MoOCl$_4$ on tetragonal MoSi$_2$(112), Si-terminated, precovered with CH$_3$ (6.5 nm⁻²) (1.24 nm² cell) was studied in rev-vdW-DF2 (remark: the surface itself rearranges; the layer rearranges into a higher form than its reference, and a lower one may exist; an adsorbed state may be short-lived; the layer has a lower arrangement that the search missed; may include a further rebuilding of the surface), where its shortest adsorbate-to-substrate Mo–Si bond distance equals 2.40 Å, its minimum Mo-Mo bond length between adsorbate and surface equals 2.72 Å, its shortest adsorbate-to-substrate Cl–Si bond distance equals 2.21 Å, its shortest adsorbate-to-substrate O–Si bond distance equals 1.67 Å, its shortest adsorbate-to-substrate O–Mo bond distance equals 2.12 Å and its maximum Mo–Cl bond distance in the adsorbate equals 2.58 Å.